DFT results

r2SCAN+rVV10 predicts that the band of the O-H stretch of weakly hydrogen-bonded OH bonded to Si (the lower in wavenumber of 2 such; 4 modes per cell) on α-cristobalite SiO2(101) with 4.9 single silanols per nm² (1.6 nm² cell) (remark: such values missed their lab check in r2SCAN+rVV10) has an intensity-weighted ⟨ν̃_harm⟩ of 3692 1/cm and a harmonic wavenumber with deuterium substituted for hydrogen of 2690 1/cm.